Computed values

[DFT (PBEsol)] In2AlGaPAs3 in Pmm2: energy of mixing ΔE_mix (reference states: GaAl3PAs3 and GaIn3PAs3, both in space group Pmm2) = 8.880 meV atom⁻¹